Simulation summary

Formula & Symmetry & Case & Functional & Remark & Result \\
\hline
FeMnSi$_{2}$ & Fm$\bar{3}$m & substitutional Ni on the Mn site, substituted fraction x = 1/8 & GGA-PBEsol & - & average DOS within approximately ±0.4 eV of the Fermi level 0.662 states/eV per atom \\
Zr2SbP & P63/mmc & Sc substituting for Zr, 1 in 16 & HSE & - & average DOS within approximately ±0.4 eV of the Fermi level 0.291 states/eV per atom \\
CuNb$_{3}$ & P4/nmm & neutral Nb vacancy (next to 5 Cu and 4 Nb), 32-atom supercell & r²SCAN+rVV10 & - & average DOS within approximately ±0.4 eV of the Fermi level 0.915 states/eV per atom \\
Sn$_{5}$Ag$_{6}$ & C2/m & neutral Ag vacancy (12-fold site), 33-atom supercell & TM & - & average DOS within approximately ±0.4 eV of the Fermi level 0.370 states/eV per atom \\
EuPdP & P63/mmc & - & r²SCAN & - & average DOS within approximately ±0.4 eV of the Fermi level 2.092 states/eV per atom; spin polarization near E$_{F}$ 87.43 %; largest atomic spin magnetic moment 6.732 μ_B \\
Mo$_{3}$TiS$_{2}$Se$_{6}$ & Cm & substitutional As on the S site (next to 3 Mo), substituted fraction x = 1/4 & GFN1-xTB (tight binding) & - & average DOS within approximately ±0.4 eV of the Fermi level 0.602 states/eV per atom \\
PdTa & P4/nmm & substitutional Sc on the Ta site, substituted fraction x = 1/16 & r²SCAN+SOC & - & average DOS within approximately ±0.4 eV of the Fermi level 0.482 states/eV per atom \\
AlZnCu$_{2}$Sc$_{4}$ & R$\bar{3}$m & neutral Zn vacancy, 32-atom supercell & N12 & - & average DOS within approximately ±0.4 eV of the Fermi level 0.938 states/eV per atom \\
PdPt$_{9}$Ti$_{2}$ & P4/mmm & substitutional Ni on the Pt site (site 2 of 4), substituted fraction x = 1/18 & GGA-PBEsol & - & average DOS within approximately ±0.4 eV of the Fermi level 0.774 states/eV per atom \\
rutile RuO$_{2}$ & - & substitutional Zr on the Ru site, 25% Zr doping & SCAN & - & average DOS within approximately ±0.4 eV of the Fermi level 0.605 states/eV per atom \\
Co2AgAl2 & R3m & - & r²SCAN & doubtful: the run may have ended in a false, metastable or unconverged electronic or spin state & average DOS within approximately ±0.4 eV of the Fermi level 0.591 states/eV per atom; spin polarization near E$_{F}$ -43.00 % \\
LaPd7 & Fm-3m & - & optB88-vdW & - & average DOS within approximately ±0.4 eV of the Fermi level 1.073 states/eV per atom \\